{"formula": "NbTi2Si2C5", "sg": "P3m1", "case": "neutral Nb interstitial, 30-atom cell, from the pure elements", "xc": "r²SCAN", "remark": "doubtful: the cells may differ in a second way, such as a distortion that only some of them made, so their differences needn't come from the stated change", "formation energy [eV]": -0.52}
{"formula": "manganese ditelluride", "sg": "Cmcm", "case": "neutral C in an interstitial position, 24-site supercell, μ_Mn at the Mn-rich limit", "xc": "PET-OMat-S (machine-learned potential)", "remark": "doubtful: it includes the strain energy of another functional's geometry", "formation energy [eV]": 2.70}
{"formula": "gallium iodide (Ga2I3)", "sg": "P21/c", "case": "(100) slab, 12.8 Å slab", "xc": "BEEF-vdW", "remark": "doubtful: it includes the strain energy of another functional's geometry", "surface energy [J/m2]": 0.12}
{"formula": "Cu2Fe2Co2Sn3Ge", "sg": "Pmm2", "xc": "AM05", "density of states within about 0.4 eV of the Fermi level [states/eV per atom]": 0.819, "spin polarisation near the Fermi level [%]": -19.07, "largest spin moment on one atom [μB]": 1.421}